DFT results

Si(100)-2×1:H, with a single H on every dimer atom, tricarbonyl(trimethylenemethane)ruthenium adsorbed, surface cell area 1.18 nm²
functional: rev-vdW-DF2//r²SCAN+rVV10
remark: not checked against measurements
molecular ΔE_ads (negative for binding): -0.35 eV

polar orthorhombic (Pca21) HfO2 with Mg on 3.12% of the cation sites and compensating vacancies on 1.56% of the O sites, (001) film, -1% biaxial strain, one Hf31MgO63 SQS
functional: r²SCAN+rVV10
density ρ: 10.436 g/cc
effective frequency of the polar phonons: 319 cm-1